Simulation summary

formula	symmetry	case	method	remark	result
ordered Sc0.125Al0.875N	Cm	interstitial N, growth conditions most conducive to defect formation	r2SCAN with HSE06 band edges	-	E_form at the VBM (q = +3) 1.83 eV; E_form at the VBM (q = +2) 1.65 eV; E_form at the VBM (q = 0) 4.75 eV; E_form at the VBM (q = -1) 7.76 eV; E_form at the VBM (q = -2) 13.46 eV; E_form at the VBM (q = -3) 17.25 eV
B35 CoSn	-	(0001) slab, top layer half a plane of Sn, then Co3Sn	r²SCAN	-	E_vac − EF 4.57 eV
DyBi2O4I	P4/mmm	vacant Dy site, growth conditions most conducive to defect formation	r2SCAN with HSE06 band edges	-	formation energy with the Fermi level at midgap 4.12 eV
Bi3SbS6	P21/m	(001) slab, top layer S, then Bi, from the bulk band edges	HSE06	-	CBM depth below vacuum 4.19 eV
CuAlBr4 (copper(I) tetrabromoaluminate)	P-42c	Be-for-Al substitution	HSE06	further charges may be stable	(0/-) charge transition level above the VBM 0.63 eV; (0/-) charge transition level below the CBM 3.35 eV
Co3AsO8	C2/m	(11-1) surface, ending in 2 O over 2 Co and, on the other side, ending in CoAsO4 over 2 O	r2SCAN+U	-	averaged surface energy E_surf 1.08 J m-2; E − E_VBM of occupied surface states 0.19 eV; onset of empty surface states below the bulk CB edge 0.74 eV; average of the principal surface stresses (mean of both faces, tension positive) 0.6 N/m
sphene (calcium titanium silicate)	C2/c	P-for-Si substitution	HSE06	further charges may be stable	(+/0) charge transition level above the VBM 4.11 eV; (+/0) charge transition level below the CBM 0.58 eV
CoB4O7	Cmcm	-	r2SCAN+U	-	E_above_hull 24 meV/atom; ρ 3.91 g cm⁻³
geikielite (magnesium metatitanate)	-	N-for-O substitution, growth conditions most conducive to defect formation	r2SCAN with HSE06 band edges	-	formation energy with the Fermi level at midgap 2.30 eV
Ba4MgSi2N6	Fddd	(011) slab, top layer Ba, then Ba and N	r²SCAN	-	γ_surf 0.59 J m-2
GaN (gallium(III) nitride)	-	Mo hopping between interstitial positions, q=+3, unpaired electrons: 3	HSE06	If the spin changes on the way, to 1 unpaired electrons, the barrier in r2SCAN could be as low as 1.70 eV; If the spin changes on the way, to 1 unpaired electrons, the barrier in HSE06 could be as low as 1.93 eV; this method missed its lab check	ΔEm for migration in the (0 0 1) plane 2.04 eV
CsNaTiO3	Cmcm	vacant O site, 8e (0.29, 0, 0), under optimal growth conditions for forming this defect	r2SCAN with HSE06 band edges	further charges may be stable	E_form at the VBM (q = +2) -5.59 eV; E_form at the VBM (q = +1) -2.54 eV; E_form at the VBM (q = 0) 1.16 eV
B6O	R-3m	B vacancy, site 18h at 0.16 0.84 0.14	HSE06	-	(+/0) charge transition level above the VBM 0.28 eV; (+/0) charge transition level below the CBM 2.52 eV; (0/-) charge transition level above the VBM 1.29 eV; (0/-) charge transition level below the CBM 1.51 eV
ScAu	Pm-3m	(111) slab, top layer half a plane of Au, then Sc	r²SCAN	-	γ_surf 1.33 J m-2
fluorite calcium fluoride	-	interstitial F neighboring interstitial F	HSE06	the host may rearrange around F_i(+1)	pairing energy for F_i⁰ + F_i⁺ -> (F_i–F_i)⁺ (positive means attraction) 0.40 eV
Cu0.746Pt0.254	Fm-3m	substitutionally disordered alloy	r²SCAN	-	heat of formation -0.10 eV/atom